DFT-r2SCAN gives Sc2HfN2 (R-3m) a reflectivity (450 nm) of 44 %, a reflectivity (550 nm) of 50 %, a reflectivity (633 nm) of 55 % and a reflectivity (650 nm) of 56 %. r2SCAN+rVV10 predicts that CePuPBr<sub>2</sub> (P3m1) has a reflectivity (450 nm) of 22 %, a reflectivity (550 nm) of 18 %, a reflectivity (633 nm) of 16 % and a reflectivity (650 nm) of 15 %.